{"formula": "Au (gold)", "case": "(111) face, thickness t = 9.4 Å", "xc": "PET-OMat-S (machine-learned potential)", "surface energy [J/m2]": 0.64, "lab value": "Au (Fm-3m): mean surface energy = 1.4 J/m² (solid-vapor)"}
{"formula": "delta-AuSn", "sg": "P63/mmc", "case": "(10-10) surface, 7.5 Å film", "xc": "PET-OMat-S (machine-learned potential)", "surface energy [J/m2]": 0.54}
{"formula": "ordered Ga₀.₅Al₀.₅N(100) slab", "sg": "Pmn2₁", "case": "thickness t = 6.3 Å", "xc": "DFT (PBE)", "surface energy [J/m2]": 1.90}
{"formula": "MoS₂ (moly disulfide)", "case": "indium-on-molybdenum substitution in a sheet, substitution level 1/12", "xc": "PET-OMat-S (machine-learned potential)", "substitution energy [eV]": 4.41}
{"formula": "HfZrSe₂Te₂", "sg": "Pm", "case": "2D sheet, 1 layer thick", "xc": "PBE+D3(BJ)", "density of states within about 0.2 eV of the Fermi level [states/eV per atom]": 0.209}
{"formula": "ScCuSi", "case": "(101̄0)-oriented film, approximately 11 Å thick, indexed in the ordered unit cell, with Li on the outermost Sc sites", "xc": "r²SCAN+D3(BJ)", "density of states within about 0.2 eV of the Fermi level [states/eV per atom]": 0.446}
{"formula": "Sc₂InGaO₆", "sg": "P3̄m1", "case": "neutral oxygen vacancy (next to 3 Ga and 1 Sc), supercell of 30 atoms", "xc": "DFT (PBE)", "mean outward shift of the defect site's first shell of neighbours [Å]": 0.296, "largest shift of a host atom [Å]": 0.774}
{"formula": "Li₃CrO₄ (lithium chromate(V))", "sg": "Pmn2₁", "case": "fluorine-on-oxygen substitution (site 2 of 3), with 6.25% fluorine", "xc": "DFT (LDA)", "remark": "doubtful", "net spin moment of the cell [μB]": 5}
{"formula": "NaTiAsCl", "sg": "R3m", "case": "(11-20) surface, 7.0 Å film", "xc": "PET-MAD-S 1.6 (machine-learned potential)", "surface energy [J/m2]": 0.27}
{"formula": "orthorhombic perovskite calcium ruthenium trioxide", "xc": "hybrid DFT (HSE06)", "calculated band gap [eV]": 0.00, "lab value": "band gap = 0 eV (a metal, no gap)"}
{"formula": "ordered Sb₂Se₁.₅Te₁.₅", "sg": "Pmn2₁", "xc": "PET-MAD-S 1.6+D3(BJ) (machine-learned potential)", "energy of formation [eV/atom]": -0.19}
{"formula": "Hf2ZrTiSi8", "sg": "Pm", "case": "Ga substituting for Si (site 6 of 8), 1 in 16", "xc": "DFT (LDA)", "density of states within about 0.4 eV of the Fermi level [states/eV per atom]": 0.222}